Sc2Ta2Al3GaSi4 [C2], -3% biaxial strain in the (001) plane | DFT (PBE) | maximum first-shell bond length around gallium 3.326 angstrom | lattice strain perpendicular to the (001) planes 1.952 %
monoclinic GaInO3 [C2/m], (010) biaxial strain, ε = +1.5% | DFT (PBEsol) | maximum first-shell bond length around gallium 1.892 angstrom | lattice strain perpendicular to the (010) planes -0.976 %
GaAlSb2 [Cm], +1.5% uniaxial strain along [010] | r2SCAN meta-GGA | maximum first-shell bond length around gallium 2.679 angstrom | average Poisson strain -0.350 %
AlGa3O6 [Cm], ε_[001] = +1%, uniaxial | DFT (PBEsol) | maximum first-shell bond length around gallium 2.072 angstrom | average Poisson strain -0.335 %